First-principles data

At the DFT (PBEsol) level, a (11-20) film of Pt7Ni2 (~7 Å slab cut parallel to {211} of the cubic parent structure, with Pd occupying the outermost Pt sites) shows a work function Φ of 5.1 eV.

At the HSE06 hybrid DFT level, the (0 0 1) surface of Sn4S5 (I4/m) (8.3 Å thick) shows a work function Φ of 4.7 eV.

At the HSE06 hybrid DFT level, the (1 1 0) surface of YAg8 (I4/mmm) (18.6 Å thick) shows a work function Φ of 4.1 eV.

At the DFT (PBEsol) level, the (1 0 0) surface of ScPtCu (I4mm) (8.4 Å thick) shows a work function Φ of 3.9 eV.

At the BEEF-vdW level, a (010) film of Ir2MnTe6 (about 8 Å thick (on the ordered crystal's own axes)) shows a work function Φ of 4.9 eV.

At the DFT (PBEsol) level, the (1 1 0) surface of Pt5Al (P4/mmm) (7.9 Å thick) shows a work function Φ of 5.4 eV.

At the DFT-LDA level, the (1 0 1) surface of Ta2Al (I4/mcm) (17.8 Å thick) shows a work function Φ of 4.4 eV.

At the DFT (PBEsol) level, a (010) film of HfIn2 (thickness ≈ 14 Å, Al substituted for the outermost In) shows a work function Φ of 4.0 eV.